| formula | symmetry | functional | remark | net spin moment [Bohr magnetons per atom] |
|---|---|---|---|---|
| Mg2 Ni1 O3 | P-3m1 | DFT (r2SCAN) | the magnetic order is undecided | 0.33 |